First-principles data

Task: estimate the PBEsol on HSE06 geometries result for C on N's site in h-BN in P63/mmc (at the measured lattice, charge 0, spin 1/2, about D3h symmetry).
Answer: net spin on all the B atoms 0.17 electrons, net spin on all the C atoms 0.52 electrons and net spin on all the N atoms 0.31 electrons

Q: What does hybrid DFT (HSE06) give for a B atom occupying a Si lattice site complexed with H at an interstitial site in low quartz (SiO$_2$) (charge +1, spin 1/2, about C1 symmetry) (remark: HSE06, which gave the structure, may spread the hole too far)?
A: The net spin on all the B atoms is -0.02 electrons, the net spin on all the H atoms is 0.00 electrons, the net spin on all the O atoms is 1.03 electrons and the net spin on all the Si atoms is -0.01 electrons.

Q: What does DD-PBE0 on HSE06 geometries give for a B atom occupying a C lattice site complexed with H at an interstitial site in 4H-SiC (4H polytype, charge -1, spin 1/2, on the quasi-cubic site of C, about Cs symmetry) (remark: this charge is never the stable one)?
A: The net spin on all the B atoms is 0.08 electrons, the net spin on all the C atoms is 0.27 electrons, the net spin on all the H atoms is 0.15 electrons and the net spin on all the Si atoms is 0.51 electrons.